Simulation summary

When La3Ti2N6 (I4/mmm) is calculated with r²SCAN, the G is 77.8 GPa, the E is 201 GPa, the Poisson's coefficient ν is 0.29, the calculated density is 6.19 g/cc, the B is 163 GPa and the A^U is 0.05. We ran HSE06 on monoclinic KCdVCl6 (Cc, no. 9) and found that its calculated energy gap is 3.0 eV.